Crystal	Space group	Case	Method	Remark	Result
L11 PtCu	-	(11-20) surface plane, film thickness 8.2 Å	DFT (PBE)	-	density of states within about 0.2 eV of the Fermi level 0.863 states/eV per atom
L12 LaPd3	Pm-3m	(111) surface plane, film thickness 12.2 Å	DFT (PBE)	-	density of states within about 0.2 eV of the Fermi level 0.333 states/eV per atom
Pd4Se	P-421c	(001) surface, 11.3 Å film	r²SCAN+rVV10	-	density of states within about 0.2 eV of the Fermi level 0.594 states/eV per atom
Al	-	(110) slab, approximately 7 Å thick, with Ag on the outermost Al sites	DFT (PBEsol)	-	density of states within about 0.2 eV of the Fermi level 0.346 states/eV per atom
ZrTiS2	P4mm	(110) surface, 9.8 Å film	RPBE	-	density of states within about 0.2 eV of the Fermi level 0.719 states/eV per atom
Ni2Ge	Pnma	(010) surface, 7.6 Å film	DFT (PBEsol)	-	density of states within about 0.2 eV of the Fermi level 0.632 states/eV per atom
hexagonal AgAl	P-6m2	(11-20) surface plane, film thickness 10.4 Å	DFT (PBE)	doubtful	density of states within about 0.2 eV of the Fermi level 0.293 states/eV per atom
cubic Ti	Fm-3m	(001) surface plane, film thickness 14.2 Å	revPBE	-	density of states within about 0.2 eV of the Fermi level 2.018 states/eV per atom
monoclinic ordered W0.5Mo0.5Si2	C2/m	(100) surface plane, film thickness 15.7 Å	revPBE	-	density of states within about 0.2 eV of the Fermi level 0.292 states/eV per atom
rhombohedral CoAg	R-3m	(10-10) surface plane, film thickness 6.2 Å	DFT (PBEsol)	-	density of states within about 0.2 eV of the Fermi level 1.143 states/eV per atom; spin polarisation near the Fermi level -73.95 %; largest spin moment on one atom 1.814 μB
RhO2	P42/mnm	(100) surface, 6.7 Å film	DFT (PBEsol)	-	density of states within about 0.2 eV of the Fermi level 0.928 states/eV per atom
LuB2	-	(11-20) slab, approximately 10 Å thick, with Zr on the outermost Lu sites	DFT (PBEsol)	-	density of states within about 0.2 eV of the Fermi level 0.428 states/eV per atom
orthorhombic TaWN2	Imm2	(100) surface plane, film thickness 7.3 Å	vdW-DF	-	density of states within about 0.2 eV of the Fermi level 0.492 states/eV per atom
trigonal ZrSeTe	P3m1	2D slab, 3-layer stack	r²SCAN+D3(BJ)	-	density of states within about 0.2 eV of the Fermi level 0.093 states/eV per atom
trigonal TaGeSi	P3212	-	DFT (PBE)	-	density of states within about 0.2 eV of the Fermi level 0.390 states/eV per atom
orthorhombic ordered W0.5Mo0.5N	Imm2	(100) surface plane, film thickness 5.7 Å	optB88-vdW	doubtful	density of states within about 0.2 eV of the Fermi level 0.388 states/eV per atom
Heusler Ni2MnSn	-	-	DFT-LDA	-	density of states within about 0.2 eV of the Fermi level 0.704 states/eV per atom; mean Fermi velocity 4.059 10⁵ m/s; spin polarisation near the Fermi level -30.51 %; largest spin moment on one atom 3.280 μB
SrBi3	Pm-3m	(111) surface, 14.4 Å film	DFT (PBEsol)	-	density of states within about 0.2 eV of the Fermi level 0.611 states/eV per atom
LiZn	-	(111) film, about 14 Å thick	DFT (PBEsol)	-	density of states within about 0.2 eV of the Fermi level 0.341 states/eV per atom
hexagonal NbSe2	P63/mmc	2D slab, 4-layer stack	r2SCAN meta-GGA	-	density of states within about 0.2 eV of the Fermi level 0.828 states/eV per atom
rock-salt CdSe	-	(001) surface plane, film thickness 11.5 Å	DFT (PBE)	doubtful	density of states within about 0.2 eV of the Fermi level 0.157 states/eV per atom
orthorhombic TiNbGe4	F222	(110) surface plane, film thickness 4.4 Å	DFT (PBE)	-	density of states within about 0.2 eV of the Fermi level 0.529 states/eV per atom
gray antimony (Sb)	-	-	DFT (PBEsol)	doubtful	density of states within about 0.2 eV of the Fermi level 0.087 states/eV per atom
tetragonal WNi	P4/mmm	(110) surface plane, film thickness 3.7 Å	r2SCAN meta-GGA	-	density of states within about 0.2 eV of the Fermi level 1.238 states/eV per atom
trigonal WAlN2	P3m1	(11-20) surface plane, film thickness 8.9 Å	AM05	-	density of states within about 0.2 eV of the Fermi level 0.281 states/eV per atom
orthorhombic CoCuGaAs	Pmn21	(010) surface plane, film thickness 5.8 Å	DFT (PBE)	-	density of states within about 0.2 eV of the Fermi level 0.764 states/eV per atom
trigonal EuZn2P2	P-3m1	(11-20) surface plane, film thickness 6.0 Å	DFT (PBEsol)	doubtful	density of states within about 0.2 eV of the Fermi level 0.522 states/eV per atom; spin polarisation near the Fermi level 83.52 %
Heusler NbRu2Al	-	(110) surface plane, film thickness 6.6 Å	PW91	-	density of states within about 0.2 eV of the Fermi level 0.795 states/eV per atom
TaGe2	-	(0001) slab, approximately 9 Å thick, with Si on the outermost Ge sites	WC	-	density of states within about 0.2 eV of the Fermi level 0.760 states/eV per atom
YAuPb	F-43m	(110) surface, 9.5 Å film	revPBE	-	density of states within about 0.2 eV of the Fermi level 0.473 states/eV per atom
HfTe2	P-3m1	-	LDA (VWN)	-	density of states within about 0.2 eV of the Fermi level 0.309 states/eV per atom; mean Fermi velocity 5.216 10⁵ m/s
epsilon-Ti2N	-	(100) surface plane, film thickness 7.4 Å	WC	-	density of states within about 0.2 eV of the Fermi level 1.217 states/eV per atom